Task: estimate the BEEF-vdW result for Ba1 Hg5 Mg5 Sr1 (space group Pmmm, orthorhombic) (remark: doubtful: it includes the strain energy of another functional's geometry).
Answer: ΔE_f -0.19 eV atom⁻¹

Q: What does DFT (PBEsol) give for antiperovskite Sc3InN (space group Pm-3m)?
A: The ΔE_f is -1.23 eV atom⁻¹.

Task: estimate the PET-OMat-S (machine-learned potential) result for B4 Cr1 Nb4 Os1 (space group P4/m, tetragonal).
Answer: ΔE_f -0.59 eV atom⁻¹

Task: estimate the mBEEF result for Au5 Ba1 (space group P6/mmm, hexagonal) (remark: doubtful: it includes the strain energy of another functional's geometry).
Answer: ΔE_f -0.41 eV atom⁻¹

Task: estimate the DFT (PBEsol) result for Hf2 O1 Ti1 (space group Cc, monoclinic).
Answer: ΔE_f -1.41 eV atom⁻¹

Q: What does DFT (PBEsol) give for Ge4 La1 Rh6 (space group P-6m2, hexagonal)?
A: The ΔE_f is -0.78 eV atom⁻¹.

Q: What does r2SCAN meta-GGA give for ordered ScZn2.5Cd0.5 (space group Amm2, orthorhombic)?
A: The ΔE_f is -0.29 eV atom⁻¹.

Q: What does DFT-LDA give for Sb1 Sc1 Te1 (space group P4/nmm, tetragonal)?
A: The ΔE_f is -0.93 eV atom⁻¹.

Task: estimate the HSE06 hybrid DFT result for Lu3 O1 Ti1 (space group Pm-3m, cubic) (remark: doubtful: it includes the strain energy of another functional's geometry).
Answer: ΔE_f -1.05 eV atom⁻¹

Q: What does r2SCAN meta-GGA give for Al3AsSeS2 (space group Cm) (remark: doubtful: it includes the strain energy of another functional's geometry)?
A: The ΔE_f is -0.40 eV atom⁻¹.

Task: estimate the PET-OMat-S (machine-learned potential) result for Hf1 Pt1 S6 V1 (space group P-31m, trigonal) (remark: doubtful: it includes the strain energy of another functional's geometry).
Answer: ΔE_f -0.86 eV atom⁻¹

Task: estimate the PBEsol+D3 result for Au2 Cs3 Na1 Sb2 (space group Pm, monoclinic) (remark: doubtful: it includes the strain energy of another functional's geometry).
Answer: ΔE_f -0.39 eV atom⁻¹

Task: estimate the MACE-MPA-0 (machine-learned potential) result for Be2 Cd1 Hg1 S4 (space group I-42m, tetragonal).
Answer: ΔE_f -0.63 eV atom⁻¹

Q: What does PET-OMat-S (machine-learned potential) give for PtWSe4 (space group R-3m) (remark: doubtful: it includes the strain energy of another functional's geometry)?
A: The ΔE_f is -0.27 eV atom⁻¹.

Q: What does HSE06 hybrid DFT give for Fe5 Mn1 Tl4 (space group P4/mmm, tetragonal) (remark: doubtful: the cell isn't fully relaxed)?
A: The ΔE_f is 0.46 eV atom⁻¹.

Q: What does optB88-vdW give for Co1 Cu4 Ni3 (space group Cmm2, orthorhombic) (remark: doubtful: it includes the strain energy of another functional's geometry)?
A: The ΔE_f is 0.07 eV atom⁻¹.

Task: estimate the r2SCAN meta-GGA result for Ag8Al (space group C2/m) (remark: doubtful: it includes the strain energy of another functional's geometry).
Answer: ΔE_f -0.01 eV atom⁻¹

Q: What does DFT (PBEsol) give for Ba2 Mn1 Mo1 O6 (space group P4/mmm, tetragonal) (remark: doubtful)?
A: The ΔE_f is -2.46 eV atom⁻¹.

Q: What does DFT-LDA give for Ag4 C1 Se6 Si1 (space group Pm, monoclinic) (remark: doubtful: it relaxed to a cell whose proportions differ from the given one's by over 8%)?
A: The ΔE_f is 0.21 eV atom⁻¹.

Task: estimate the r2SCAN meta-GGA result for ordered YAs0.5Sb0.5 (space group P4/mmm, tetragonal).
Answer: ΔE_f -1.57 eV atom⁻¹

Q: What does SCAN give for La6SbBi5 (space group C2/m) (remark: doubtful: it includes the strain energy of another functional's geometry)?
A: The ΔE_f is -1.28 eV atom⁻¹.

Task: estimate the HSE06 hybrid DFT result for Ga1 Pd1 Sc1 (space group Pnma, orthorhombic) (remark: doubtful: it includes the strain energy of another functional's geometry).
Answer: ΔE_f -0.99 eV atom⁻¹

Task: estimate the WC result for ordered Si2.5Ge0.5N4 (space group Cc, monoclinic) (remark: doubtful: it includes the strain energy of another functional's geometry).
Answer: ΔE_f -1.05 eV atom⁻¹

Task: estimate the DFT-LDA result for Pt3 S1 Se5 (space group P31m, trigonal) (remark: doubtful: it relaxed to a cell whose proportions differ from the given one's by over 8%).
Answer: ΔE_f -0.44 eV atom⁻¹

Task: estimate the MACE-MPA-0 (machine-learned potential) result for Ba2 La2 O5 (space group P4/mmm, tetragonal).
Answer: ΔE_f -3.00 eV atom⁻¹

Task: estimate the DFT (PBEsol) result for Nb1 S7 Se1 Sn3 (space group R3m, rhombohedral).
Answer: ΔE_f -0.52 eV atom⁻¹

Q: What does SevenNet-l3i5 (machine-learned potential) give for Bi2 Ca1 O6 Sn1 (space group R3, rhombohedral)?
A: The ΔE_f is -1.72 eV atom⁻¹.

Q: What does RPA@r2SCAN give for ordered W0.5Mo0.5S2 (space group P-6m2, hexagonal) (remark: doubtful: it includes the strain energy of another functional's geometry)?
A: The ΔE_f is -1.02 eV atom⁻¹.

Task: estimate the r2SCAN meta-GGA result for Cs8 S1 Se1 Te2 (space group P2/m, monoclinic).
Answer: ΔE_f -1.24 eV atom⁻¹

Q: What does r2SCAN meta-GGA give for Lu2 O1 S2 (space group P21/c, monoclinic)?
A: The ΔE_f is -2.88 eV atom⁻¹.

Task: estimate the PET-MAD-S 1.6 (machine-learned potential) result for HfPt2SSe5 (space group P3m1) (remark: doubtful: it includes the strain energy of another functional's geometry).
Answer: ΔE_f -0.81 eV atom⁻¹

Task: estimate the PET-OMat-S (machine-learned potential) result for Al6 Cu1 Ni1 Ru2 (space group Amm2, orthorhombic).
Answer: ΔE_f -0.46 eV atom⁻¹